DFT results

Compound & Space group & Case & Method & Remark & Result \\
\hline
SnPb₃I₈ & No. 10 & sheet, 1 layer & PBE+D3(BJ) & - & ionisation energy 5.98 eV \\
Fe2Pt3Ni & P2/m & (001) surface, 13.2 Å film & PBE & - & electronic density of states near the Fermi level (within about 0.2 eV) 1.031 states/eV per atom; near-EF spin polarization -59.33 %; largest atomic spin magnetic moment 3.117 Bohr magnetons \\
GaIn₂P₂As & No. 8 & - & PBE & - & formation energy from the elements -0.27 eV atom⁻¹ \\
Cs₆OCl₄ & No. 167 & point defect Te(Cl) (8-fold site), 1 in 16 & r2SCAN & doubtful: it includes the strain energy of another functional's geometry & ΔE_sub 2.99 eV \\
CuAl2-type iron distannide & - & - & r2SCAN & not the ground state & magnetic moment 0.59 μ_B/atom \\
Sn₃S₅Se & No. 156 & point defect Te(S) (site 1 of 5), 1 in 20 & HSE06@PBE & - & calculated max. energy gap near EF 1.375 eV; calculated gap between the highest occupied and lowest unoccupied levels 1.375 eV \\
(11-20)-oriented InTlLi₅ surface & No. 160 & 4.6 Å film & PET-OMat-S (machine-learned potential) & - & specific surface energy 0.58 J/m^2 \\
tricopper silicide & - & (100) film, about 7 Å thick, with Zn for the outermost Cu & PBEsol & - & average distance from each atom to its closest neighbor 2.490 Å; thickness excluding van der Waals radii 6.039 Å; distance from a substituent to the closest unsubstituted atom of the slab 2.551 Å \\